Computed values

GGA-PBE predicts that cubic perovskite SrTiO3 has a softest optical mode frequency at q = 0 (negative if unstable) of -123.5 cm^-1.
GGA-PBE gives TiAl3-type NbGa3 a density of 7.796 g/cm^3, an avg. NN distance rNN of 2.705 angstrom, a lattice parameter along the a axis of 3.825 angstrom, a c-axis length of 8.796 angstrom and a mean distance between the gallium site and the 12 closest atoms of 2.844 angstrom. Measurements on it find a = 3.78, c = 8.71 Å (D022).
PET-OMAD-S (machine-learned potential) predicts that VSi (Fm-3m) has a volume of 14.1 Å³ per atom.
GFN1-xTB (tight binding) gives TiSi6C7 (R3m) (uniaxially strained by -1.5% along [0001]) a theoretical energy gap of 0.45 eV.
AM05 gives CdCl2 (P42/mnm) (remark: doubtful: it includes the strain energy of another functional's geometry) a heat of formation of -1.00 eV per atom. Experiment gives CdCl2 (R-3m) a formation enthalpy of -1.344 eV/atom (298 K).
GGA-PBEsol predicts that CsRbW4N12 (F-43m) has a density of 6.210 g/cm^3, an avg. NN distance rNN of 2.126 angstrom, a lattice parameter along the a axis of 10.63 angstrom and a mean distance between the nitrogen site and the 2 closest atoms of 1.967 angstrom.
GGA-PBE predicts that Ge3Sn3N8 (P-6) (P = 10 GPa) has an effective mass of electrons of 0.18 m_0.
GGA-PBE predicts that RuCoNiAl6 (P3m1) has a volume of 15.8 Å³ per atom.
PET-OMat-S (machine-learned potential) gives MoGeSi (P21/m) (uniaxially strained by +1% along [100]) an E_strain of 0.979 meV/atom and a uniaxial tensile stress (negative in compression) of 2.053 GPa.
GFN1-xTB (tight binding) gives SiGe (Imm2) a volume of 23.1 Å³ per atom.
GGA-PBEsol predicts that InAl3O6 (R3) ((11-20)-plane biaxial strain: +3%) has a volume of 9.9 Å³ per atom.
GGA-PBE gives Mo (Im-3m) ((001)-plane biaxial strain: +1.6%) a DOS within ~0.2 eV of EF of 0.638 states/eV per atom, a mean Fermi velocity ⟨vF⟩ of 7.636 10⁵ m/s, an E_strain of 12.74 meV/atom and a half-trace of the in-plane stress tensor (compression negative) of 7.897 GPa.
PET-OMat-S (machine-learned potential) predicts that TaWRe2P4 (Amm2) has a softest optical mode frequency at q = 0 (negative if unstable) of 77.53 cm^-1.
PET-OMat-S (machine-learned potential) gives GeSi2 (Cm) ((001)-plane biaxial strain: +1.5%) a volume of 21.8 Å³ per atom.
GGA-PBEsol predicts that a sheet of Al2TeSe (+2% biaxial strain in its plane) has an E_strain of 6.245 meV/atom and a mean in-plane 2D stress (positive = tensile) of 1.516 N/m.
GGA-PBEsol predicts that Pd2Cu2InSnBi2 (P3m1) (+3.38% shear strain between [1-100] and [0001]) has a DOS within ~0.2 eV of EF of 0.353 states/eV per atom, an E_strain of 3.631 meV/atom and a shear stress component of 1.697 GPa.